First-principles data

With DFT (r2SCAN), we obtain for BaNiRuAs2 (I-4m2) an interband ε2 (0.5 eV) of 33, an interband ε2 (0.75 eV) of 20, an interband ε2 (1 eV) of 18, an interband ε2 (1.25 eV) of 14, an interband ε2 (1.5 eV) of 16 and an interband ε2 (2 eV) of 11. With DFT (r2SCAN), we obtain for ZrGa2 (Cmmm) an interband ε2 (0.5 eV) of 43, an interband ε2 (0.75 eV) of 35, an interband ε2 (1 eV) of 30, an interband ε2 (1.25 eV) of 27, an interband ε2 (1.5 eV) of 27 and an interband ε2 (2 eV) of 24. Calculations on Ru6CuP4 (P-6m2) with DFT (r2SCAN) yield an interband ε2 (3 eV) of 15 and an interband ε2 (5 eV) of 12. With DFT (r2SCAN), we obtain for Pd2Zn (P2/m) an interband ε2 (0.5 eV) of 71, an interband ε2 (0.75 eV) of 46, an interband ε2 (1 eV) of 31, an interband ε2 (1.25 eV) of 27, an interband ε2 (1.5 eV) of 24 and an interband ε2 (2 eV) of 17. Calculations on Ti4CuInN2 (P-6m2) with DFT (r2SCAN) yield an interband ε2 (0.5 eV) of 36, an interband ε2 (0.75 eV) of 42, an interband ε2 (1 eV) of 47, an interband ε2 (1.25 eV) of 32, an interband ε2 (1.5 eV) of 24 and an interband ε2 (2 eV) of 19. With DFT (r2SCAN), we obtain for YMg12 (I4/mmm) an interband ε2 (0.5 eV) of 110, an interband ε2 (0.75 eV) of 67, an interband ε2 (1 eV) of 56, an interband ε2 (1.25 eV) of 56, an interband ε2 (1.5 eV) of 45 and an interband ε2 (2 eV) of 20. With DFT (r2SCAN), we obtain for Y2Ag2Ga3 (Cmcm) an interband ε2 (0.5 eV) of 63, an interband ε2 (0.75 eV) of 38, an interband ε2 (1 eV) of 29, an interband ε2 (1.25 eV) of 17, an interband ε2 (1.5 eV) of 17 and an interband ε2 (2 eV) of 15. Calculations on NiPt (Pmmn) with DFT (r2SCAN) yield an interband ε2 (3 eV) of 12 and an interband ε2 (5 eV) of 5.2. Calculations on TmAg2In (Fm-3m) with DFT (r2SCAN) yield an interband ε2 (3 eV) of 11 and an interband ε2 (5 eV) of 6.9. Calculations on ZrMnNiSi2 (I-4m2) with DFT (r2SCAN) yield an interband ε2 (0.5 eV) of 67, an interband ε2 (0.75 eV) of 43, an interband ε2 (1 eV) of 36, an interband ε2 (1.25 eV) of 28, an interband ε2 (1.5 eV) of 27 and an interband ε2 (2 eV) of 19. Calculations on Y3RhPt2In2Ge (Amm2) with DFT (r2SCAN) yield an interband ε2 (3 eV) of 15 and an interband ε2 (5 eV) of 8.4. With DFT (r2SCAN), we obtain for Ni2IrGa3 (P4/mmm) an interband ε2 (3 eV) of 9.9 and an interband ε2 (5 eV) of 8.9. With DFT (r2SCAN), we obtain for Ca4Pt3Au (P4/mmm) an interband ε2 (3 eV) of 5.7 and an interband ε2 (5 eV) of 4.1. Calculations on MgPdPt2 (P4/mmm) with DFT (r2SCAN) yield an interband ε2 (0.5 eV) of 48, an interband ε2 (0.75 eV) of 42, an interband ε2 (1 eV) of 39, an interband ε2 (1.25 eV) of 28, an interband ε2 (1.5 eV) of 26 and an interband ε2 (2 eV) of 18. Calculations on Sc8AsTe4Se3 (R-3m) with DFT (r2SCAN) yield an interband ε2 (3 eV) of 5.4 and an interband ε2 (5 eV) of 8.3. With DFT (r2SCAN), we obtain for La2Pd3CuZn4 (P-4m2) an interband ε2 (3 eV) of 8.4 and an interband ε2 (5 eV) of 4.5.